{"formula": "InSmSrSeS3", "sg": "Pnma", "xc": "r²SCAN+rVV10", "heat of formation [eV per atom]": -1.79}